DFT results

| Crystal | Space group | System | Theory | Result |
|---|---|---|---|---|
| SrZn2GeSi | I4mm | - | optB88-vdW | electronic density of states near the Fermi level (within about 0.4 eV) 0.214 states/eV per atom |
| Ba3Ru2O7 | I4/mmm, No. 139 | neutral missing barium atom (VBa) (12-fold site), 24 atoms/cell | HSE06 hybrid DFT | electronic density of states near the Fermi level (within about 0.4 eV) 0.123 states/eV per atom; DOS spin polarization near E_F -88.42 %; maximum local spin moment 1.504 Bohr magnetons |
| NbMo3S3Se5 | Cm, No. 8 | bismuth on the selenium site (BiSe) (site 3 of 5), 1/10 substitution | r²SCAN+D3(BJ)+SOC | electronic density of states near the Fermi level (within about 0.4 eV) 0.409 states/eV per atom |
| Nb4VMo3Cr16 | P-43m, No. 215 | - | MS-PBEl | electronic density of states near the Fermi level (within about 0.4 eV) 1.166 states/eV per atom |
| Yb4Rh7Sb6 | Im-3m, No. 229 | - | optB86b-vdW | electronic density of states near the Fermi level (within about 0.4 eV) 0.400 states/eV per atom |
| L12 Pt3Ag | - | - | HSEsol | electronic density of states near the Fermi level (within about 0.4 eV) 0.653 states/eV per atom |
| Zr12AlIn5N6 | P-62m, No. 189 | - | HSE06 hybrid DFT | electronic density of states near the Fermi level (within about 0.4 eV) 0.301 states/eV per atom |
| Cs4O5At | I4 | N substituting for O (site 2 of 2), 1 in 15 | MS-PBEl | electronic density of states near the Fermi level (within about 0.4 eV) 0.217 states/eV per atom |